First-principles data

Cl substituting for Al at the Σ5 (310)[001] symmetric tilt grain boundary in θ-CuAl2, one solute atom per 0.91 nm² by r2SCAN (remark: not checked against measurements) → solute binding energy at the most stable site relative to a substitutional site in bulk CuAl2, negative if bound -1.30 eV